Computed values

## LuAu2 [Cmmm], on the lattice of UAu2
HSE results
computed bandgap energy: 0.00 eV